With r²SCAN ΔSCF on r²SCAN+rVV10 geometries, we obtain for a C atom (bonded to N and 2 C) of intact adsorbed aniline on hydroxyl-terminated hexagonal La2O3(0001) with a surface OH density of 10.0 nm⁻² (at a coverage of 0.83/nm²) (remark: its lab check passed, but had no case like this; one of several forms of this termination; the surface is metastable, as it has a lower form; a bond of the surface opens; a little less sure, as it converged slowly) a C 1s binding energy (referenced to the vacuum level of the adsorbate-free surface, calibrated to one measured line) of 290.32 eV. Calculations on a C atom (bonded to 3 H and N; C-N 1.45 Å; one of 2 alike) of intact adsorbed Hf(NEtMe)4 on fluorinated monoclinic HfO2(-111) surface (18.3 F/nm²) (at a coverage of 0.76/nm²) with HSE06 ΔSCF on r²SCAN+rVV10 geometries (remark: its lab check passed, but had no case like this; the surface is metastable, as it has a lower form; a bond of the surface opens) yield a C 1s binding energy (referenced to the vacuum level of the adsorbate-free surface, calibrated to one measured line) of 292.00 eV. With HSE06 ΔSCF on r²SCAN+rVV10 geometries, we obtain for a C atom (bonded to 3 H and In; C-In 2.21 Å; one of 2 alike) of intact adsorbed InMe3 on β-Si3N4(10-10) with 4.5 NH2 and 4.5 NH per nm² (coverage 0.76 per nm²) (remark: its lab check passed, but had no case like this) a C 1s binding energy (referenced to the vacuum level of the adsorbate-free surface, calibrated to one measured line) of 287.67 eV. With PBEsol ΔSCF on r²SCAN+rVV10 geometries, we obtain for a C atom (in C2H5; bonded to 3 H and C) of reacted ZnEt2 (split into C2H5Zn (on Ge) and C2H5 (on Si)) on clean Si0.5Ge0.5(100)-p(2×2) with buckled dimers (at a coverage of 0.82/nm²) (remark: its lab check passed, but had no case like this; one random arrangement of the alloy; other products may be lower) a C 1s binding energy (referenced to the vacuum level of the adsorbate-free surface, calibrated to one measured line) of 289.35 eV. With PBEsol ΔSCF on r²SCAN+rVV10 geometries, we obtain for a C atom (in C5H4; bonded to H and 2 C, and to Rh of the surface; one of 4 alike) of the adsorbed product of the step C5H5* → C5H4* + H* (earlier: Cp is adsorbed alone) on Rh(111) (clean surface) (at a coverage of 1.01/nm²) (remark: its lab check passed, but had no case like this; the product may have lower forms) a BE(C 1s) relative to the Fermi edge with single-line experimental calibration of 283.87 eV. Calculations on a C atom (bonded to 3 H and N; one of 6 alike) of intact adsorbed HfCp(NMe2)3 on Cu(100) (clean surface) (at a coverage of 0.99/nm²) with RPBE ΔSCF on r²SCAN+rVV10 geometries (remark: its lab check passed, but had no case like this) yield a BE(C 1s) relative to the Fermi edge with single-line experimental calibration of 285.73 eV. With PBEsol ΔSCF on r²SCAN+rVV10 geometries, we obtain for a C atom (bonded to 2 O and C, and to C of the surface) of intact adsorbed acetic acid on non-passivated (11-20) surface of 4H-SiC (at a coverage of 0.93/nm²) (remark: at best metastable, as a reacted form is lower) a C 1s binding energy (referenced to the vacuum level of the adsorbate-free surface, calibrated to one measured line) of 293.47 eV and a C 1s chemical shift referenced to the substrate's own C 1s line of 5.37 eV. With PBEsol ΔSCF on r²SCAN+rVV10 geometries, we obtain for a C atom (bonded to 3 C and Pt) of intact adsorbed Pt(MeCp)Me3 on F-terminated amorphous Al2O3 (7.2 F nm⁻²) (at a coverage of 0.90/nm²) (remark: its lab check passed, but had no case like this; one small patch, and a learned potential made the glass; the surface is metastable, as it has a lower form) a C 1s binding energy (referenced to the vacuum level of the adsorbate-free surface, calibrated to one measured line) of 291.38 eV.